monoclinic HfO2 (P21/c), Sc on Hf's site next to a vacancy of O, charge 0, spin 1/2, on the O site with 3 Hf at a mean 2.08 Å, about C1 symmetry, nucleus: Hf with 7 O at 2.05 to 2.25 Å, 3.38 Å from the atom with the most spin by PBEsol on HSE06 geometries -> ∫(ρ↑ − ρ↓) dV over the atom's Voronoi cell 0.007 electrons